First-principles data

Within PBE0, a magnesium substitutional on aluminum paired with the aluminum vacancy (MgAl–VAl) in alpha-Al2O3 (remark: Mg_Al–v_Al can rearrange into a lower defect) is found to have a transition level ε(2-/-) measured from the VBM of 2.21 eV and a transition level ε(3-/2-) measured from the VBM of 2.24 eV.